Simulation summary

At the r2SCAN level, V4GaGe (P4/mmm, no. 123) ((001) in-plane biaxial strain of -2%) shows a minimum optical phonon frequency ω_min at the Γ point (imaginary modes negative) of 138.9 cm^-1.
At the EAM (force field) level, Ti8Mo2CuNi (I4/mmm, no. 139) shows a minimum optical phonon frequency ω_min at the Γ point (imaginary modes negative) of 79.79 cm^-1.
According to PET-OMAD-S (machine-learned potential), Ta6CN2 (P312, no. 149) has a minimum optical phonon frequency ω_min at the Γ point (imaginary modes negative) of 104.5 cm^-1.
At the PET-MAD-S 1.6 (machine-learned potential) level, YAgSSe (R-3m, no. 166) shows a minimum optical phonon frequency ω_min at the Γ point (imaginary modes negative) of 49.10 cm^-1.
At the BEEF-vdW level, SrCaAuSb (F-43m) shows a minimum optical phonon frequency ω_min at the Γ point (imaginary modes negative) of 49.07 cm^-1.
According to HSE06+D3(BJ), HfZrPtS6 (P3m1, no. 156) ((0001) in-plane biaxial strain of +1.5%) has a minimum optical phonon frequency ω_min at the Γ point (imaginary modes negative) of 29.15 cm^-1.
According to HSE06, Pd3In (Pm-3m) (+1.6% uniaxial strain along [110]) has a minimum optical phonon frequency ω_min at the Γ point (imaginary modes negative) of 109.0 cm^-1.
According to Stillinger-Weber (force field), Zn6S3Se2Te (P3m1, no. 156) has a minimum optical phonon frequency ω_min at the Γ point (imaginary modes negative) of 38.74 cm^-1.
According to PET-OMat-S (machine-learned potential), Na3NbSe4 (I-43m, no. 217) has a minimum optical phonon frequency ω_min at the Γ point (imaginary modes negative) of 44.50 cm^-1.
At the PET-OMAD-S (machine-learned potential) level, ordered AlAs0.75Sb0.25 (P-4m2, no. 115) shows a minimum optical phonon frequency ω_min at the Γ point (imaginary modes negative) of 63.15 cm^-1, a directionally averaged lattice thermal conductivity κL at 300 K of 33.15 W/(m K), a phonon thermal conductivity perpendicular to the c-axis at 300 K of 37.21 W/(m K), a κL along the c axis at 300 K of 25.04 W/(m K) and an isotropic average of the lattice thermal conductivity tensor at 300 K in the absence of isotopic disorder of 33.45 W/(m K).
At the r2SCAN level, Pb4CdSTe4 (R-3m, no. 166) ((0001) in-plane biaxial strain of -0.8%) shows a minimum optical phonon frequency ω_min at the Γ point (imaginary modes negative) of 28.95 cm^-1.
At the PBEsol level, ordered MgS0.6Se0.4 (Cm, no. 8) (ε_biax = +2.4% in the (001) plane, all other strains zero) shows a minimum optical phonon frequency ω_min at the Γ point (imaginary modes negative) of 68.67 cm^-1, an ε∞ (isotropic average) of 4.412 and a mean long-wavelength refractive index of 2.100.
At the MACE-MPA-0 (machine-learned potential) level, ordered Ba0.5Sr0.5CuAs (P-3m1, no. 164) shows a minimum optical phonon frequency ω_min at the Γ point (imaginary modes negative) of 73.75 cm^-1.
According to r2SCAN, Hg4S3Se (Cm) has a minimum optical phonon frequency ω_min at the Γ point (imaginary modes negative) of 17.31 cm^-1.
At the PET-MAD-S 1.6+D3(BJ) (machine-learned potential) level, VNIBr3 (P-1) shows a minimum optical phonon frequency ω_min at the Γ point (imaginary modes negative) of 42.26 cm^-1.
At the GFN1-xTB (tight binding) level, In5P4Sb (I-4m2) (-2% biaxial strain in the (001) plane) shows a minimum optical phonon frequency ω_min at the Γ point (imaginary modes negative) of -25.62 cm^-1.
At the PBEsol level, ordered Cd0.5Zn0.5Te (R3m, no. 160) ([1-100], [0001] shear strain component = +4.5%) shows a minimum optical phonon frequency ω_min at the Γ point (imaginary modes negative) of 32.10 cm^-1.
At the PBEsol level, ordered In0.125Sc0.125Al0.75N (P3m1, no. 156) shows a minimum optical phonon frequency ω_min at the Γ point (imaginary modes negative) of 54.50 cm^-1, an ε∞ (isotropic average) of 5.300, a directionally averaged lattice thermal conductivity κL at 300 K of 63.98 W/(m K), a phonon thermal conductivity perpendicular to the c-axis at 300 K of 89.10 W/(m K), an isotropic average of the lattice thermal conductivity tensor at 300 K in the absence of isotopic disorder of 64.10 W/(m K) and a mean long-wavelength refractive index of 2.302.
At the r2SCAN level, Hf2Nb5 (R-3m) shows a minimum optical phonon frequency ω_min at the Γ point (imaginary modes negative) of 23.54 cm^-1.
At the HSE06 level, Ba2LaAu (P4/mmm, no. 123) shows a minimum optical phonon frequency ω_min at the Γ point (imaginary modes negative) of 40.94 cm^-1.
According to r2SCAN, Sb2GaN2As (P3m1, no. 156) (same cell size and shape as In2GaN2As) has a minimum optical phonon frequency ω_min at the Γ point (imaginary modes negative) of -29.47 cm^-1.
At the PBEsol level, FeCo3Pt2 (P2/m) shows a minimum optical phonon frequency ω_min at the Γ point (imaginary modes negative) of 73.26 cm^-1.
According to HISS, InTeS (Cmcm) has a minimum optical phonon frequency ω_min at the Γ point (imaginary modes negative) of -91.99 cm^-1.
According to r2SCAN, LiLa2NbO6 (P21/c, no. 14) ((001) in-plane biaxial strain of +1%) has a minimum optical phonon frequency ω_min at the Γ point (imaginary modes negative) of 62.12 cm^-1, an ε∞ (isotropic average) of 4.566 and a mean long-wavelength refractive index of 2.137.
According to PET-OMAD-S (machine-learned potential), ordered KTa0.5Nb0.5O3 (R3m, no. 160) has a minimum optical phonon frequency ω_min at the Γ point (imaginary modes negative) of 101.4 cm^-1.
According to PBEsol, MoCo2B2 (I4/mmm, no. 139) has a minimum optical phonon frequency ω_min at the Γ point (imaginary modes negative) of 132.8 cm^-1, a basal-plane resistivity due to electron-phonon scattering at 300 K of 26.39 micro-ohm cm, a phonon-limited electrical resistivity ρc at 300 K of 10.92 micro-ohm cm, a λe-ph of 0.417 and a 300 K electron mean free path of 4.372 nm.
At the r2SCAN level, Li2InGaSe4 (I-4) shows a minimum optical phonon frequency ω_min at the Γ point (imaginary modes negative) of 69.70 cm^-1.
According to HSE06, Ag3BiTe4 (C2/m, no. 12) has a minimum optical phonon frequency ω_min at the Γ point (imaginary modes negative) of -46.96 cm^-1.
According to PET-MAD-S 1.6 (machine-learned potential), Ag5Sn (R32, no. 155) has a minimum optical phonon frequency ω_min at the Γ point (imaginary modes negative) of 62.88 cm^-1.
According to SOGGA, KNa2Au3BiSb (R3m, no. 160) has a minimum optical phonon frequency ω_min at the Γ point (imaginary modes negative) of 41.70 cm^-1.
At the PET-OMAD-S+D3(BJ) (machine-learned potential) level, LiPbSb (P4/nmm, no. 129) shows a minimum optical phonon frequency ω_min at the Γ point (imaginary modes negative) of 40.99 cm^-1, a directionally averaged lattice thermal conductivity κL at 300 K of 1.453 W/(m K), a phonon thermal conductivity perpendicular to the c-axis at 300 K of 1.675 W/(m K), a κL along the c axis at 300 K of 1.009 W/(m K) and an isotropic average of the lattice thermal conductivity tensor at 300 K in the absence of isotopic disorder of 1.474 W/(m K).
According to HSE06, Mg2CdNi3Zn2 (Immm) has a minimum optical phonon frequency ω_min at the Γ point (imaginary modes negative) of 76.33 cm^-1.